GaAs (space group F-43m) doped with Sn to 1.4×10²¹ cm⁻³ (6.25% substitution of As), neutral dopants in a periodic supercell, undoped r2SCAN lattice parameters, without SOC by HSE06 on r²SCAN geometries (remark: not checked against measurements) => distance of E_F below the VB edge 0.291 eV, distance of the Fermi level below the bottom of the conduction band 1.386 eV
Sb-site-doped InSb (F-43m) with 9.0×10²⁰ C atoms per cm³ (6.25% of that sublattice), ordered neutral dopants, r2SCAN+rVV10 lattice parameters of the pristine host, spin-orbit coupling neglected by DFT (r2SCAN) (remark: not checked against measurements) => E_VBM − E_F (pristine host, rigid bands, equal hole concentration) 0.307 eV, rigid-band DOS at E_F of the host at the same p-type carrier concentration 4.8e+21 per eV per cm³
Sb-site-doped InSb (F-43m) with 2.3×10²⁰ Si atoms per cm³ (1.56% of that sublattice), ordered neutral dopants, r2SCAN+rVV10 lattice parameters of the pristine host, spin-orbit coupling neglected by LAK on r²SCAN geometries (remark: not checked against measurements) => E_V − E_F (undoped host with the same number of holes in jellium) 0.126 eV
Te-site-doped ZnTe (F-43m) with 5.6×10²⁰ As atoms per cm³ (3.12% of that sublattice), ordered neutral dopants, r2SCAN+rVV10 lattice parameters of the pristine host, spin-orbit coupling neglected by DFT (r2SCAN) (remark: not checked against measurements) => E_V − E_F (undoped host with the same number of holes in jellium) 0.160 eV